Calculated properties

| crystal | system | functional | remark | Br 3d5/2 core-level binding energy (CLBE, from the surface's pre-adsorption vacuum level, aligned to one measured peak) [eV] |
|---|---|---|---|---|
| amorphous SiO2 after drying, with 1.4 free OH/nm² and exposed, strained Si centers | Br atom (in Br3Hf; bonded to Hf; one of 2 alike) of reacted HfBr4 (split into Br3Hf (on O and Si) and Br (on Si)), 0.69 nm⁻² coverage | PBEsol ΔSCF on r2SCAN+rVV10 geometries | its lab check passed, but had no case like this; one small patch, and a learned potential made the glass; the surface is metastable, as it has a lower form; other products may be lower | 74.50 |